Simulation summary

Crystal & Space group & Functional & Vibrational Helmholtz energy A$_{vib}$ at 50 K [meV per atom] & Vibrational Helmholtz energy A$_{vib}$ at 100 K [meV per atom] & Vibrational Helmholtz energy A$_{vib}$ at 200 K [meV per atom] & Vibrational Helmholtz energy A$_{vib}$ at 298 K [meV per atom] & Vibrational Helmholtz energy A$_{vib}$ at 600 K [meV per atom] & Vibrational Helmholtz energy A$_{vib}$ at 1000 K [meV per atom] \\
\hline
AgPtF$_{6}$ (silver platinum fluoride) & P$\bar{1}$ & DFT (r2SCAN) & 51 & 47 & 32 & 8 & -104 & -310 \\